{"compound": "MoSSe", "system": "P-for-S substitution in a sheet, x_P = 25%", "method": "PBE", "work function Φ [eV]": 5.60}
{"compound": "(010) orthorhombic Ti₂IrCo₂Al surface", "space_group": "Amm2", "system": "slab thickness = 3.8 Å", "method": "PET-OMat-S (machine-learned potential)", "E_surf [J m⁻²]": 1.91}
{"compound": "Nb2AsP", "space_group": "Imm2", "system": "(010) surface, 5.2 Å film", "method": "PBE", "density of electronic states g(E) within roughly 0.2 eV on either side of the Fermi level [states/eV per atom]": 0.940}
{"compound": "IrRu2NiGe2", "space_group": "P-4m2", "system": "(001) surface, 12.5 Å film", "method": "PBE", "density of electronic states g(E) within roughly 0.2 eV on either side of the Fermi level [states/eV per atom]": 1.487}